DFT results

Within DFT (LDA), polar Pca2₁ HfO2 containing Ba on 3.12% of cation sites together with compensating O-site vacancies on 1.56% of O sites (single-domain (001) epitaxial film at -3% in-plane biaxial strain, single Hf31BaO63 SQS, 1 ∥ long axis, 3 ∥ polarization defined relative to the fluorite phase) (remark: not checked against measurements; functionals disagree widely) is found to have an out-of-plane d33,f of a substrate-clamped film of -1.94 pm/V.
Within r2SCAN+rVV10, wurtzite-type GaN with indium substituted on 8.33% of the cation sites ((0001) film, 0% biaxial strain, one Ga44In4N48 SQS, single-domain) (remark: this method missed its lab check) is found to have an out-of-plane d33,f of a substrate-clamped film of 2.21 pm/V.
polar orthorhombic (Pca21) HfO2 with Ce on 6.25% of the cation sites ((111) film at +3% biaxial strain, one quasi-random Hf30Ce2O64 cell, single domain, axis 1 the long one and 3 along the polarization as counted from fluorite) was studied in r2SCAN+rVV10 (remark: not checked against measurements; functionals disagree widely), where its out-of-plane d33,f of a substrate-clamped film equals -0.75 pm/V.
Within r2SCAN+rVV10, polar orthorhombic (Pca21) ZrO2 with Ba on 3.12% of the cation sites and compensating vacancies on 1.56% of the O sites ((111) film at +3% biaxial strain, one quasi-random Zr31BaO63 cell, single domain, axis 1 the long one and 3 along the polarization as counted from fluorite) (remark: not checked against measurements) is found to have an out-of-plane d33,f of a substrate-clamped film of 0.37 pm/V.
polar orthorhombic (Pca21) HfO2 with Ce on 12.5% of the cation sites (single-domain (001) epitaxial film at +2% in-plane biaxial strain, single Hf28Ce4O64 SQS, 1 ∥ long axis, 3 ∥ polarization defined relative to the fluorite phase) was studied in DFT-PBEsol (remark: not checked against measurements), where its out-of-plane d33,f of a substrate-clamped film equals -6.59 pm/V.
Within DFT-r2SCAN, polar orthorhombic (Pca21) ZrO2 with Gd on 6.25% of the cation sites and compensating vacancies on 1.56% of the O sites ((001) film at +1% biaxial strain, one quasi-random Zr30Gd2O63 cell, single domain, axis 1 the long one and 3 along the polarization as counted from fluorite) (remark: not checked against measurements) is found to have an out-of-plane d33,f of a substrate-clamped film of -3.87 pm/V.
wurtzite ZnO with Mg on 66.7% of the cation sites ((0001) film at +2% biaxial strain, one quasi-random Mg32Zn16O48 cell, single domain) was studied in DFT-r2SCAN (remark: the same calculation in r2SCAN+rVV10 missed its lab check), where its out-of-plane d33,f of a substrate-clamped film equals 20.80 pm/V.
Within r2SCAN+rVV10, HfO2 in the polar orthorhombic phase (space group Pca2_1, No. 29) with uncompensated V_O on 3.12% of O sites (0% biaxially strained single-domain (001) film, Hf32O62 cell, axes 1 and 3 along the long axis and the fluorite-referenced polarization, respectively) (remark: not checked against measurements) is found to have an out-of-plane d33,f of a substrate-clamped film of -4.40 pm/V.
Within DFT-r2SCAN, wurtzite AlN with Si on 6.25% of the cation sites and compensating vacancies on 2.08% of the cation sites ((0001) film at -2% biaxial strain, one quasi-random Al44Si3N48 cell, single domain) (remark: the same calculation in r2SCAN+rVV10 missed its lab check) is found to have an out-of-plane d33,f of a substrate-clamped film of 2.64 pm/V.
Within DFT-r2SCAN, wurtzite-type GaN with lutetium substituted on 33.3% of the cation sites ((0001) film, -3% biaxial strain, one Ga32Lu16N48 SQS, single-domain) (remark: the same calculation in r2SCAN+rVV10 missed its lab check) is found to have an out-of-plane d33,f of a substrate-clamped film of 2.86 pm/V.
Within DFT-PBEsol, wz-GaN:Sr,Hf with 25% Sr and 25% Hf as percentages of all cation sites (no applied stress, one SQS realization with cell contents Ga24Sr12Hf12N48, uniformly poled (one domain)) (remark: the same calculation in r2SCAN+rVV10 missed its lab check) is found to have a thin-film piezoelectric coefficient d33,f along c, substrate-clamped of 10.55 pm/V.
polar orthorhombic (Pca21) HfO2 with Ti on 6.25% of the cation sites ((001) film at -2% biaxial strain, one quasi-random Hf30Ti2O64 cell, single domain, axis 1 the long one and 3 along the polarization as counted from fluorite) was studied in DFT (LDA) (remark: not checked against measurements), where its out-of-plane d33,f of a substrate-clamped film equals -1.96 pm/V.
Within DFT-r2SCAN, wurtzite AlN with Cr on 16.7% of the cation sites (stress-free, one quasi-random Al40Cr8N48 cell, single domain) (remark: the same calculation in r2SCAN+rVV10 missed its lab check; the gap is narrow, which makes responses unsure) is found to have a thin-film piezoelectric coefficient d33,f along c, substrate-clamped of 5.51 pm/V.
Within DFT-r2SCAN, polar orthorhombic (Pca21) Hf0.5Zr0.5O2 with Y on 12.5% of the cation sites and compensating vacancies on 3.12% of the O sites ((111) film at 0% biaxial strain, one quasi-random Hf14Zr14Y4O62 cell, single domain, axis 1 the long one and 3 along the polarization as counted from fluorite) (remark: not checked against measurements) is found to have an out-of-plane d33,f of a substrate-clamped film of -0.19 pm/V.
Within DFT-r2SCAN, polar Pca2₁ Hf0.5Zr0.5O2 containing Al on 6.25% of cation sites together with compensating O-site vacancies on 1.56% of O sites (single-domain (111) epitaxial film at +2% in-plane biaxial strain, single Hf15Zr15Al2O63 SQS, 1 ∥ long axis, 3 ∥ polarization defined relative to the fluorite phase) (remark: not checked against measurements) is found to have an out-of-plane d33,f of a substrate-clamped film of 2.47 pm/V.
Within DFT-r2SCAN, polar Pca2₁ ZrO2 containing Al on 6.25% of cation sites together with compensating O-site vacancies on 1.56% of O sites (single-domain (001) epitaxial film at -3% in-plane biaxial strain, single Zr30Al2O63 SQS, 1 ∥ long axis, 3 ∥ polarization defined relative to the fluorite phase) (remark: not checked against measurements; functionals disagree widely) is found to have an out-of-plane d33,f of a substrate-clamped film of -0.61 pm/V.
vacancy-compensated, anion-doped Pca2₁ ZrO2 with N on 3.12% of anion sites and 1.56% of O sites empty (0% biaxially strained single-domain (001) film, Zr32O61N2 cell, axes 1 and 3 along the long axis and the fluorite-referenced polarization, respectively) was studied in DFT-PBEsol (remark: not checked against measurements), where its out-of-plane d33,f of a substrate-clamped film equals -3.19 pm/V.
Within DFT-PBEsol, wurtzite AlN ((0001) film at 0% biaxial strain, single domain) (remark: not checked against measurements) is found to have an out-of-plane d33,f of a substrate-clamped film of 4.48 pm/V.
Within DFT-PBEsol, polar Pca2₁ Hf0.5Zr0.5O2 containing Mg on 3.12% of cation sites together with compensating O-site vacancies on 1.56% of O sites (single-domain (001) epitaxial film at +1% in-plane biaxial strain, single Zr16Hf15MgO63 SQS, 1 ∥ long axis, 3 ∥ polarization defined relative to the fluorite phase) (remark: not checked against measurements) is found to have an out-of-plane d33,f of a substrate-clamped film of -4.47 pm/V.
polar Pca2₁ HfO2 containing Sr on 9.38% of cation sites together with compensating O-site vacancies on 4.69% of O sites (cell and ions relaxed to zero stress, single Hf29Sr3O61 SQS cell, single-domain state, 1 along the long axis, 3 along P measured from the fluorite phase) was studied in DFT-r2SCAN (remark: not checked against measurements; the polar phase is strongly distorted; functionals disagree widely), where its thin-film piezoelectric coefficient d33,f along c, substrate-clamped equals -2.12 pm/V.
Pca2₁ HfO2 with Ga on 12.5% and Nb on 12.5% of the cation sites (cell and ions relaxed to zero stress, single Hf24Ga4Nb4O64 SQS cell, single-domain state, 1 along the long axis, 3 along P measured from the fluorite phase) was studied in DFT-r2SCAN (remark: not checked against measurements; functionals disagree widely), where its thin-film piezoelectric coefficient d33,f along c, substrate-clamped equals -8.35 pm/V.
Within r2SCAN+rVV10, wz-AlN:Ca,Ti with 8.33% Ca and 8.33% Ti as percentages of all cation sites ((0001) film, -2% biaxial strain, one Al40Ca4Ti4N48 SQS, single-domain) (remark: this method missed its lab check) is found to have an out-of-plane d33,f of a substrate-clamped film of 3.58 pm/V.
polar Pca2₁ ZrO2 containing Sc on 6.25% of cation sites together with compensating O-site vacancies on 1.56% of O sites (single-domain (001) epitaxial film at -1% in-plane biaxial strain, single Zr30Sc2O63 SQS, 1 ∥ long axis, 3 ∥ polarization defined relative to the fluorite phase) was studied in DFT-r2SCAN (remark: not checked against measurements), where its out-of-plane d33,f of a substrate-clamped film equals -2.30 pm/V.
Within r2SCAN+rVV10, wurtzite Al0.75Sc0.25N with Hf on 6.25% of the cation sites and compensating vacancies on 2.08% of the cation sites ((0001) film at +1% biaxial strain, one quasi-random Al32Sc12Hf3N48 cell, single domain) (remark: this method missed its lab check) is found to have an out-of-plane d33,f of a substrate-clamped film of 14.84 pm/V.
Within DFT (LDA), polar orthorhombic (Pca21) ZrO2 ((011) film at -2% biaxial strain, single domain, axis 1 the long one and 3 along the polarization as counted from fluorite) (remark: not checked against measurements) is found to have an out-of-plane d33,f of a substrate-clamped film of -1.57 pm/V.
wurtzite AlN with Y on 33.3% of the cation sites ((0001) film at +2% biaxial strain, one quasi-random Al32Y16N48 cell, single domain) was studied in DFT-PBEsol (remark: the same calculation in r2SCAN+rVV10 missed its lab check), where its out-of-plane d33,f of a substrate-clamped film equals 13.61 pm/V.
Hf0.5Zr0.5O2 in the polar orthorhombic phase (space group Pca2_1, No. 29) with uncompensated V_O on 1.56% of O sites (single-domain (001) epitaxial film at 0% in-plane biaxial strain, single Hf16Zr16O63 SQS, 1 ∥ long axis, 3 ∥ polarization defined relative to the fluorite phase) was studied in DFT-r2SCAN (remark: not checked against measurements), where its out-of-plane d33,f of a substrate-clamped film equals -4.03 pm/V.
Within DFT-r2SCAN, wurtzite-type GaN with scandium substituted on 50% of the cation sites ((0001) film, -3% biaxial strain, one Ga24Sc24N48 SQS, single-domain) (remark: the same calculation in r2SCAN+rVV10 missed its lab check) is found to have an out-of-plane d33,f of a substrate-clamped film of 5.09 pm/V.
wurtzite-type ZnO with magnesium substituted on 33.3% of the cation sites ((0001) film, 0% biaxial strain, one Zn32Mg16O48 SQS, single-domain) was studied in DFT-PBEsol (remark: the same calculation in r2SCAN+rVV10 missed its lab check), where its out-of-plane d33,f of a substrate-clamped film equals 7.26 pm/V.
Within r2SCAN+rVV10, wz-AlN:Ca,Hf with 8.33% Ca and 8.33% Hf as percentages of all cation sites ((0001) film, +2% biaxial strain, one Al40Ca4Hf4N48 SQS, single-domain) (remark: this method missed its lab check) is found to have an out-of-plane d33,f of a substrate-clamped film of 9.20 pm/V.
wurtzite-type Al0.75Sc0.25N containing O at 6.25% of anion sites and charge-balancing cation vacancies at 2.08% of cation sites ((0001) film, +1% biaxial strain, one Al35Sc12N45O3 SQS, single-domain) was studied in r2SCAN+rVV10 (remark: this method missed its lab check), where its out-of-plane d33,f of a substrate-clamped film equals 10.12 pm/V.
polar Pca2₁ ZrO2 containing Bi on 12.5% of cation sites together with compensating O-site vacancies on 3.12% of O sites (cell and ions relaxed to zero stress, single Zr28Bi4O62 SQS cell, single-domain state, 1 along the long axis, 3 along P measured from the fluorite phase) was studied in DFT-HSE06 (remark: not checked against measurements), where its thin-film piezoelectric coefficient d33,f along c, substrate-clamped equals -4.91 pm/V.